{"compound": "VPt/Ge (110) stack", "method": "r2SCAN with HSE06 band edges", "remark": "this method failed its lab check", "electron barrier height [eV]": 0.51, "hole barrier height [eV]": 0.15}
{"compound": "Rh (111) coating on AlF3 (10−10)", "method": "r2SCAN+rVV10", "equilibrium interfacial distance d0 [Å]": 2.58}
{"compound": "Rh (111) coating on Nb2C (0001)", "method": "r2SCAN+rVV10", "remark": "this method failed its lab check", "W_sep [J m-2]": 6.07, "adhesion energy Wad (capped at twice the metal's surface energy) [J m-2]": 5.34, "contact angle θ [degrees]": 0}
{"compound": "BaTiO3/AgNb0.25Sb0.75O3 on SrTiO3(001)", "method": "a dielectric-dependent hybrid with spin–orbit coupling", "valence band offset of BaTiO3 with respect to AgNb0.25Sb0.75O3 [eV]": -0.236, "calculated band gap of BaTiO3 [eV]": 3.203, "calculated band gap of AgNb0.25Sb0.75O3 [eV]": 2.290}
{"compound": "PbTiO3/Ba0.5Sr0.5TiO3 interface, coherently strained to (001)-oriented PbTiO3", "method": "a dielectric-dependent hybrid with spin–orbit coupling", "remark": "this method failed a lab check: barrier for electrons", "conduction band offset of Ba0.5Sr0.5TiO3 with respect to PbTiO3 [eV]": 0.017}
{"compound": "Ta2B (001) [I4/mcm] on OsP2 (101) [Pnnm]", "method": "r2SCAN+rVV10 with HSE06 band edges", "remark": "this method failed a lab check: a barrier's change between two metals on one substrate", "electron barrier height [eV]": 0.57, "hole barrier height [eV]": 0.81}
{"compound": "Ge0.8Al0.2O1.9 deposited on 4H-SiC", "method": "r²SCAN", "remark": "a learned potential made the glass", "dielectric layer mass density [g/cc]": 3.437, "high-frequency dielectric constant of the insulator": 2.549}
{"compound": "InBi (001) [P4/nmm] on a Dy (10-10) [P63/mmc] substrate", "method": "r2SCAN+rVV10", "W_sep [J m-2]": 1.96, "smallest cross-interface atomic separation [Å]": 2.93, "ΔΦ (InBi relative to Dy) [eV]": 1.04}